(031) orthorhombic Br2CdCl2Tl2 surface (Ama2, orthorhombic) | r2SCAN+rVV10 | surface energy: 0.27 J/m2
(11-20) 1:2 ordered perovskite Ba3Nb2NiO9 surface | r2SCAN meta-GGA | surface energy: 1.15 J/m2
(10-12) trigonal C2Ti3 surface (P-3m1, trigonal) | r2SCAN meta-GGA | surface energy: 1.98 J/m2
(001) orthorhombic As2O5 surface (P212121, orthorhombic) | r2SCAN meta-GGA | surface energy: 0.77 J/m2